DFT results

## Pd1 S3 Se3 Ta2, 2D sheet, uniaxial strain of +4.8% in the sheet plane, transverse to the shortest primitive vector
PBE results
DOS within ~0.2 eV of E_F: 0.121 states/eV per atom
strain-induced change in total energy: 18.97 meV per atom
2D uniaxial stress σ (positive in tension): 3.615 N/m

## monoclinic Hg2 Se1 Te1 (C2/m), at the lattice parameters of Pb2SeTe
rev-vdW-DF2 results
DOS within ~0.2 eV of E_F: 0.205 states/eV per atom

## rhombohedral Co1 Ge2 Pd1 Si2 (R-3m)
PBEsol results
DOS within ~0.2 eV of E_F: 0.267 states/eV per atom

## monoclinic Ir1 Os1 Se4 (P2/m), pressurized to 3 GPa
optB88-vdW results
DOS within ~0.2 eV of E_F: 0.953 states/eV per atom